[PET-OMat-S (machine-learned potential)] Mg2Zn2S3Se (P3m1): atomic volume = 22.5 Å³/atom